Simulation summary

HSE06 on r²SCAN+rVV10 geometries run on zinc blende AlN with Sb on 4.17% of the cation sites, stress-free, one quasi-random Al46Sb2N48 cell (remark: not checked against measurements) finished: VBO vs. wurtzite phase, anion-site alignment = 0.76 eV, CBM offset from the wurtzite phase with alignment at the anions = -0.75 eV
r²SCAN+rVV10 run on a bilayer of WSiGeN4 (N-Si-N-W-N-Ge-N from the bottom) on WSiGeN4 (N-Ge-N-W-N-Si-N from the bottom) sliding from AbBcBbA BcCaCcB to AbBcBbA CaAbAaC stacking, sites lettered from the bottom, anions in capitals (remark: not checked against measurements) finished: EDW (shear wall, FK model) = 1.719 eV/nm, tensile-type domain boundary energy (Frenkel-Kontorova) = 2.892 eV/nm, tensile soliton width (Frenkel-Kontorova model) = 11.30 nm
RPBE on r²SCAN geometries run on NiSi2 (space group Fm-3m), vacancy-assisted Bi migration, at a Si lattice site with a paired Si vacancy, rich limits bounded by the pure elements or by spontaneously forming vacancies, no competing compounds included (remark: the same calculation in r2SCAN missed its lab check; an upper bound; diffusion in real samples may be far faster) finished: diffusion activation energy at the equilibrium vacancy concentration under Ni-rich conditions = 0.69 eV, diffusion activation energy at the equilibrium vacancy concentration under Si-rich conditions = 1.16 eV
r2SCAN run on hexagonal GaN, Li substitutional on Ga complexed with a S substitutional on N, total magnetic moment 2 μB for q = +1 and 1 μB for q = 0 (remark: one charge would lose its carrier to a band; from an extrapolated curve; such barriers missed their lab check, and real ones can be far lower) finished: Eb,p (classical, CC diagram, q = 0 before capture) = 0.10 eV, Marcus barrier for hole capture in charge state 0 = 0.10 eV